Calculated properties

Calculations on K4NO4(NO3) (space group Cm) with r2SCAN yield a ΔH_f of -1.09 eV atom⁻¹.